First-principles data

## In3Ga3NP4As [No. 1], ε_biax = -1.5% in the (010) plane
DFT (PBEsol) results
volume: 20.8 Å³ per atom

## MgWMn2B4 [No. 47]
HISS results
bulk modulus: 223 GPa

## Cs4Ca4AsPSb2 [No. 40]
DFT (r2SCAN) results
density: 3.590 g/cm³
mean distance to the nearest neighbour: 3.278 Å
lattice constant a: 10.61 Å
lattice constant b: 10.61 Å
lattice constant c: 17.13 Å

## Ti5Ni6Al [No. 71]
optB88-vdW results
remark: doubtful: it includes the strain energy of another functional's geometry
energy of formation: -0.44 eV per atom

## Nb2Cr3Ru [No. 166]
r2SCAN+SOC results
density of states within about 0.2 eV of the Fermi level: 1.382 states/eV per atom

## Ti4Mn3Fe [No. 139], +0.8% strain applied along the [001] axis
DFT (PBEsol) results
density of states within about 0.4 eV of the Fermi level: 1.064 states/eV per atom
energy relative to the unstrained cell: 0.817 meV/atom
uniaxial stress, positive in tension: 2.517 GPa

## Co3Ni3GeSi5 [No. 25], ε_biax = -1.5% in the (001) plane
DFT (PBEsol) results
density of states within about 0.4 eV of the Fermi level: 0.411 states/eV per atom
spin polarisation near the Fermi level: -17.70 %
largest spin moment on one atom: 0.462 μB
energy relative to the unstrained cell: 6.120 meV/atom
mean in-plane stress, positive in tension: -5.816 GPa

## In3P2Sb [No. 139], external pressure of 2 GPa
DFT (r2SCAN) results
theoretical band gap: 0.00 eV